- GaFe3Mg2 in P63/mmc: r2SCAN largest site-resolved magnetic moment 2.81 μB, net magnetization 0.00 T, abs(P(EF)) 0.00 %, E(lowest non-FM order) − E(FM) -8 meV per magnetic atom
- AlYCO in R-3m: r2SCAN mean atomic volume 13.4 Å³/atom
- AlNi6Ge in Fm-3m: r2SCAN theoretical density 8.53 g/cm³, signed distance to the hull of all other phases (positive above) 9 meV/atom, cohesion energy 4.75 eV atom⁻¹, DOS at the Fermi level 0.65 per eV per atom
- rhombohedral BiAlO3 in R3c: G0W0 with the Wannier-Mott model (from r2SCAN) (remark: with the binding by the Wannier-Mott model) calculated G0W0+BSE optical gap 4.23 eV, G0W0-BSE energy of the first direct exciton 4.29 eV
- LiTcO4·3H2O in P63mc: HISS calculated HISS band gap 5.66 eV, calculated difference between the lowest direct and fundamental band gaps (E_dir − Eg) in HISS 0.03 eV
- Ti2Ge in P-62m: PBEsol+DMFT at 600 K with a fixed double counting, paramagnetic DMFT-calculated electronic gap of the paramagnet 0.0 eV, m*/m_DFT from DMFT 1.23, DMFT Sommerfeld coefficient per mole of formula units 4.6 mJ/(mol K²), maximum instantaneous local moment along a single axis (DMFT) 1.65 μB, largest long-lived local moment along one axis in paramagnetic DMFT 0.14 μB
- YLiS2 in R-3m: r2SCAN theoretical density 3.25 g/cm³, signed distance to the hull of all other phases (positive above) -46 meV/atom, cohesion energy 5.02 eV atom⁻¹
- GaVMn2 in Fm-3m: the RPA on a reaction (on r2SCAN's orbitals) RPA energy release (−ΔE) for the N2 uptake reaction 4.36 eV per molecule
- La3PN5 in P-1: HSE06 calculated band gap 1.41 eV
- Ti2O(PO4)2·2H2O in P-1: r2SCAN bulk modulus B 51 GPa
- double perovskite NbScBa2O6 in Fm-3m: r2SCAN rigidity modulus 101 GPa, Young modulus 250 GPa
- HfAg2K2Te4 in C222: HSE06 calculated band gap 1.99 eV
- CrAl3O6 in R3: HSE06 calculated direct band gap 5.50 eV
- Al8SiO14 in Pmc21: HSE06 calculated band gap 5.12 eV
- Ba2HOI in P3m1: HSE06 calculated direct band gap 4.59 eV
- GaZnDy in P63/mmc: r2SCAN (remark: 4f levels left out) calculated band gap 0.00 eV